ZrN (P63/mmc), +3% biaxial strain in the (0001) plane, other dimensions held
functional: PET-MAD-S 1.6 (machine-learned potential)
total energy per atom referenced to zero strain: 36.15 meV per atom
average in-plane stress (tensile positive): 14.77 GPa

Hf2PtNiGe2 (P-4m2), (001)-plane biaxial strain: +2%, cell clamped out of plane
functional: GGA-PBEsol
total energy per atom referenced to zero strain: 14.83 meV per atom
average in-plane stress (tensile positive): 6.420 GPa

BaSrTi2O6 (BST50) (P4/mmm), under uniaxial strain of +1% in the [001] direction, other dimensions fixed
functional: GGA-PBEsol
total energy per atom referenced to zero strain: 1.129 meV per atom
uniaxial stress (tension positive): 3.152 GPa

ScVTe10, two-dimensional crystal, in-plane εxx = εyy = -1.6%
functional: PET-OMat-S (machine-learned potential)
total energy per atom referenced to zero strain: 4.224 meV per atom
mean in-plane 2D stress (positive = tensile): -0.978 N/m

Au5Ag6In3 (P3m1), -0.75% equibiaxial strain in (0001)
functional: GGA-PBEsol
remark: doubtful
total energy per atom referenced to zero strain: 0.697 meV per atom

In6Te3Se2S (Cm), sheared by +1.12% between the [010] and [001] axes
functional: PBE+D3(BJ)
total energy per atom referenced to zero strain: 0.107 meV per atom
τ_shear: 0.097 GPa

WSnO4 (Pnna), +2% biaxial strain in the (100) plane
functional: PET-OMAD-S (machine-learned potential)
total energy per atom referenced to zero strain: 5.420 meV per atom
average in-plane stress (tensile positive): 3.094 GPa

Li2CoMn3O8 (R-3m), +1% uniaxial strain along [11-20]
functional: MACE-MPA-0 (machine-learned potential)
total energy per atom referenced to zero strain: 0.034 meV per atom
uniaxial stress (tension positive): 0.749 GPa

Sr2ZrSnO6 (I4/m), -0.8% biaxial strain in the (100) plane
functional: MACE-MPA-0 (machine-learned potential)
total energy per atom referenced to zero strain: 1.638 meV per atom
average in-plane stress (tensile positive): -2.367 GPa

K2FeCoSe4 (C2), -2.4% equibiaxial strain in (001)
functional: MACE-MPA-0 (machine-learned potential)
total energy per atom referenced to zero strain: 2.991 meV per atom
average in-plane stress (tensile positive): -0.740 GPa

Sn3GeSi8 (Cm), uniaxial strain ε = -2% along [010]
functional: GGA-PBEsol
total energy per atom referenced to zero strain: 3.625 meV per atom
uniaxial stress (tension positive): -2.537 GPa

AuBr (P42/ncm), -1% uniaxial strain along [100]
functional: DFT-LDA
total energy per atom referenced to zero strain: -0.151 meV per atom
uniaxial stress (tension positive): 0.134 GPa

In4PAs2Sb (Pmm2), (001)-plane biaxial strain: +2.4%, cell clamped out of plane
functional: PET-OMat-S (machine-learned potential)
total energy per atom referenced to zero strain: 10.55 meV per atom
average in-plane stress (tensile positive): 2.194 GPa

In3GaN4 (P3m1), +1% equibiaxial strain in (0001)
functional: PET-OMat-S (machine-learned potential)
total energy per atom referenced to zero strain: 2.288 meV per atom
average in-plane stress (tensile positive): 2.425 GPa

Ge3SiO8 (R-3), under uniaxial strain of +1.6% in the [1-100] direction, other dimensions fixed
functional: rigid-ion Morse (force field)
total energy per atom referenced to zero strain: 2.998 meV per atom
uniaxial stress (tension positive): 6.637 GPa

MgZnO2 (R-3m), uniaxial strain ε = -1% along [0001]
functional: AM05
total energy per atom referenced to zero strain: 0.968 meV per atom
uniaxial stress (tension positive): -2.580 GPa

Ag2Li2Ta3NbO12 (R3), +0.8% equibiaxial strain in (0001)
functional: GGA-PBEsol
total energy per atom referenced to zero strain: 0.817 meV per atom
average in-plane stress (tensile positive): 1.728 GPa

Sc2InGaO6 (R3), +1% biaxial strain in the (0001) plane
functional: GGA-PBE
total energy per atom referenced to zero strain: 2.328 meV per atom
average in-plane stress (tensile positive): 3.307 GPa

M'-yttrium tantalate (P2/c), (001)-plane biaxial strain: +1.6%, cell clamped out of plane
functional: GGA-PBE
total energy per atom referenced to zero strain: 4.893 meV per atom
average in-plane stress (tensile positive): 4.080 GPa

Ru3IrO8 (Cmmm), (010)-plane biaxial strain: +2%, cell clamped out of plane
functional: GFN1-xTB (tight binding)
total energy per atom referenced to zero strain: 10.03 meV per atom
average in-plane stress (tensile positive): 7.150 GPa

WSeTe, sheet, +1% uniaxial strain in its plane, at right angles to a shortest lattice vector
functional: MACE-MPA-0 (machine-learned potential)
total energy per atom referenced to zero strain: 1.075 meV per atom
uniaxial stress (tension positive): 1.014 N/m

K3NbO8 (I-42m), (110)-plane biaxial strain: +2%, cell clamped out of plane
functional: GGA-PBEsol
total energy per atom referenced to zero strain: 1.556 meV per atom
average in-plane stress (tensile positive): 1.209 GPa

Sb2Se3 (antimony selenide) (Pnma), -0.75% equibiaxial strain in (100)
functional: PET-MAD-S 1.6+D3(BJ) (machine-learned potential)
total energy per atom referenced to zero strain: 0.601 meV per atom
average in-plane stress (tensile positive): -0.460 GPa

Ga2NP (P3m1), +3% biaxial strain in the (0001) plane
functional: PET-OMAD-S (machine-learned potential)
total energy per atom referenced to zero strain: 16.61 meV per atom
average in-plane stress (tensile positive): 5.570 GPa